| Formula | Space group | Method | Result |
|---|---|---|---|
| Y3Ag3TiSe8 | R-3m | r2SCAN+rVV10 | mean Bader basin volume V_Bader of Ag 19.4 Å³; mean Bader basin volume V_Bader of Y 15.1 Å³; mean Bader basin volume V_Bader of Ti 10.1 Å³; mean Bader basin volume V_Bader of Se 31.6 Å³ |
| PdIn6Ge2 | P-62m, no. 189 | r2SCAN | imaginary part of the dielectric constant due to interband transitions at 0.5 eV 108; imaginary part of the dielectric constant due to interband transitions at 0.75 eV 118; imaginary part of the dielectric constant due to interband transitions at 1 eV 86; imaginary part of the dielectric constant due to interband transitions at 1.25 eV 63; imaginary part of the dielectric constant due to interband transitions at 1.5 eV 49; imaginary part of the dielectric constant due to interband transitions at 2 eV 28 |
| Fe15Ni | Pm-3m | r2SCAN | iron 3d density of states at the Fermi energy per eV per iron atom 0.55; nickel 3d density of states at the Fermi energy per eV per nickel atom 0.21 |
| Y3Sc3NiTe2 | P-62m, no. 189 | r2SCAN | NN Sc–Ni separation 2.69 Å; NN Y–Ni separation 3.11 Å; NN Y–Te separation 3.16 Å |
| CaZnSi | P6_3/mmc, no. 194 | r2SCAN | ρλ product along the least favorable axis 94.0 ×10⁻¹⁶ Ω m² |
| Sr2Bi2O2Te3 | C2/m | r2SCAN+rVV10 | electron effective mass m* along a direction tilted 9° from the reciprocal axis a* 0.18 mₑ; electron effective mass along the b axis 0.34 mₑ; electron effective mass at 9° from the c axis 3.7 mₑ |
| Zr3PdAu2Al3 | P-62m, no. 189 | r2SCAN | bulk modulus B0 147 GPa |
| VOF2 | C2 | HSE06 | calculated energy band gap 3.0 eV |